Calculated properties

Calculations on the reaction of Si(OH)F2-OH with HF and HCl in water that cleaves its Si-O bond (with 3 extra water molecules treated explicitly, 1 mol L⁻¹ preassembled etchant, via an associative pathway) with DLPNO-CCSD(T)/CBS//B3LYP-D4 plus ωB97M-V/SMD solvation (remark: this method missed its lab check) yield a Gibbs energy ΔG of the post-reactive complex relative to the reactants at infinite separation (25 °C) of -5.5 kJ mol⁻¹. With r2SCAN molecular dynamics, we obtain for the C knock-on in hexagonal SiC (silicon carbide) (space group P63mc, no. 186) (4H polytype, PKA on one of the inequivalent sites with 4 Si nearest neighbors, 192-atom supercell at 0 K, recoil along [0.45 0.55 -1 0.12], 26° from the direction to a bonded neighbor, impact parameter 0.8 Å with the C atom 3.0 Å ahead, single trajectory at a PKA energy of 51.4 eV) a PKA displacement magnitude Δr(t = 2.35 fs) of 0.66 Å, a PKA displacement magnitude Δr(t = 3.16 fs) of 0.86 Å, a PKA displacement magnitude Δr(t = 4.93 fs) of 1.21 Å, a PKA displacement magnitude Δr(t = 7.04 fs) of 1.57 Å, a PKA displacement magnitude Δr(t = 10.71 fs) of 2.23 Å and a PKA displacement magnitude Δr(t = 15.98 fs) of 2.68 Å.